First-principles data

* AlVAs$_2$I$_2$ (Cm, no. 8), under uniaxial strain of -3% in the [010] direction: PBE+D3(BJ) electronic density of states near the Fermi level (within about 0.2 eV) 0.378 states/eV per atom, spin polarization P close to the Fermi level 13.11 %, maximum spin magnetic moment on a single atom 0.713 μB, E(ε) − E(0) 6.344 meV atom⁻¹, longitudinal stress in uniaxial tension (+) or compression (−) -2.499 GPa